First-principles data

With PBE, we obtain for Lu2Pd4ZnSn (I4_1/amd) a ΔHf of -0.80 eV atom⁻¹.
Calculations on Fe3Te (Pmmn) with r²SCAN yield a ΔHf of 0.00 eV atom⁻¹.
Calculations on TiV2B2C (Pmmn) with r²SCAN yield a ΔHf of -0.91 eV atom⁻¹.
With PBE, we obtain for Sc2TiMnC4 (Immm) a ΔHf of -0.45 eV atom⁻¹.
Calculations on TaRuGe (F-43m) with r²SCAN yield a ΔHf of -0.24 eV atom⁻¹.
With PBE, we obtain for YNi12B6 (R-3m) a ΔHf of -0.40 eV atom⁻¹.
With r2SCAN+rVV10, we obtain for ThCl4 (I4_1/amd) a ΔHf of -2.58 eV atom⁻¹. As measured, ThCl4 (I41/amd) has a formation enthalpy of -1186.2 kJ/mol (298 K).
Calculations on LiPd2GaO6 (C2/c) with r²SCAN yield a ΔHf of -1.14 eV atom⁻¹.